Calculated properties

Formula & Space group & Theory & Result & experiment \\
\hline
YBe[BO₃(OH)](OH) & P2₁/c, #14 & r2SCAN+rVV10 & mass density 3.85 g/cm3; decomposition energy ΔEd (compound minus competing phases) 35 meV per atom; cohesive energy of the solid 5.95 eV per atom & - \\
Fe₂VO₅ & P1̄, #2 & r2SCAN+U & mass density 4.11 g/cm3; decomposition energy ΔEd (compound minus competing phases) 51 meV per atom & - \\
Sc₂Rh & P4/mmm, #123 & r²SCAN & mass density 5.50 g/cm3; cohesive energy of the solid 5.19 eV per atom; total DOS at the Fermi energy 0.468 per eV per atom & - \\
Li₂BaTe₂ & Pnma, #62 & r2SCAN+rVV10 & mass density 4.66 g/cm3; decomposition energy ΔEd (compound minus competing phases) 18 meV per atom; cohesive energy of the solid 3.62 eV per atom & - \\
GaMo3O6 & C2/m & r²SCAN & mass density 5.41 g/cm3; decomposition energy ΔEd (compound minus competing phases) 92 meV per atom; cohesive energy of the solid 5.54 eV per atom; total DOS at the Fermi energy 0.20 per eV per atom & - \\
W5AuBi & P-4m2 & r²SCAN & mass density 16.85 g/cm3; decomposition energy ΔEd (compound minus competing phases) 71 meV per atom; cohesive energy of the solid 6.44 eV per atom; total DOS at the Fermi energy 0.44 per eV per atom & - \\
NbGe2 & Fddd & r²SCAN & mass density 8.08 g/cm3; cohesive energy of the solid 5.02 eV per atom; total DOS at the Fermi energy 0.334 per eV per atom & NbGe2 (CrSi2 type, P6222): density 8.2 g/cm³ (x-ray density) \\
GeSiSe₄ & P222₁, #17 & r2SCAN+rVV10 & mass density 4.39 g/cm3; decomposition energy ΔEd (compound minus competing phases) 1 meV per atom; cohesive energy of the solid 3.68 eV per atom & - \\
NiIn₃O₆ & P1̄, #2 & r2SCAN+U & mass density 6.91 g/cm3; decomposition energy ΔEd (compound minus competing phases) 51 meV per atom & - \\
WMo₂N₆ & Cmcm, #63 & r²SCAN & mass density 8.96 g/cm3; decomposition energy ΔEd (compound minus competing phases) 55 meV per atom; cohesive energy of the solid 5.72 eV per atom & - \\
Ba2MgAlN3 & P-1 & r²SCAN & mass density 5.06 g/cm3; cohesive energy of the solid 4.39 eV per atom & - \\
Pt₃CTe & Pc, #7 & r2SCAN+rVV10 & mass density 13.46 g/cm3; decomposition energy ΔEd (compound minus competing phases) 73 meV per atom; cohesive energy of the solid 5.79 eV per atom; total DOS at the Fermi energy 0.75 per eV per atom & - \\
Ba₄CaGd₃Y₄O₁₅ & Pm, #6 & r²SCAN & mass density 6.16 g/cm3; decomposition energy ΔEd (compound minus competing phases) 55 meV per atom; cohesive energy of the solid 6.41 eV per atom & - \\
BiNbSb2Te6 & P1 & r2SCAN+rVV10 & mass density 6.81 g/cm3; decomposition energy ΔEd (compound minus competing phases) 33 meV per atom; cohesive energy of the solid 3.25 eV per atom; total DOS at the Fermi energy 0.18 per eV per atom & - \\
Cs₄NaPbNS₃ & P1̄, #2 & r²SCAN & mass density 4.02 g/cm3; decomposition energy ΔEd (compound minus competing phases) 73 meV per atom; cohesive energy of the solid 2.99 eV per atom; total DOS at the Fermi energy 0.12 per eV per atom & - \\
V₂NiIn₅ & P4/mbm, #127 & r²SCAN & mass density 8.04 g/cm3; decomposition energy ΔEd (compound minus competing phases) 50 meV per atom; cohesive energy of the solid 3.34 eV per atom; total DOS at the Fermi energy 0.25 per eV per atom & - \\
TiTa₂O₆ & P4₂/mnm, #136 & r2SCAN+U+rVV10 & mass density 8.00 g/cm3; decomposition energy ΔEd (compound minus competing phases) 21 meV per atom & - \\
SrV2O4Se2 & P1 & r2SCAN+U & mass density 4.61 g/cm3 & - \\
Zn₄HfN₄ & C2/m, #12 & r²SCAN & mass density 7.81 g/cm3; decomposition energy ΔEd (compound minus competing phases) 81 meV per atom; cohesive energy of the solid 3.95 eV per atom & - \\
YAu₄P₂F & Pmmn, #59 & r2SCAN+rVV10 & mass density 10.57 g/cm3; decomposition energy ΔEd (compound minus competing phases) 294 meV per atom; cohesive energy of the solid 4.26 eV per atom; total DOS at the Fermi energy 0.30 per eV per atom & - \\
HgReO₃ & I4mm, #107 & r2SCAN+rVV10 & mass density 8.94 g/cm3; decomposition energy ΔEd (compound minus competing phases) 103 meV per atom; cohesive energy of the solid 4.78 eV per atom; total DOS at the Fermi energy 0.28 per eV per atom & - \\
AuSbO2 & Ama2 & r2SCAN+rVV10 & mass density 8.07 g/cm3; decomposition energy ΔEd (compound minus competing phases) 421 meV per atom; cohesive energy of the solid 3.83 eV per atom & - \\
Ru₃O₄ & P2₁/c, #14 & r²SCAN & mass density 7.96 g/cm3; decomposition energy ΔEd (compound minus competing phases) 104 meV per atom; cohesive energy of the solid 5.24 eV per atom; total DOS at the Fermi energy 0.44 per eV per atom & - \\
Fe₃Pt & Pm3̄n, #223 & r²SCAN & mass density 11.42 g/cm3; decomposition energy ΔEd (compound minus competing phases) -2 meV per atom; cohesive energy of the solid 5.13 eV per atom; total DOS at the Fermi energy 0.51 per eV per atom & - \\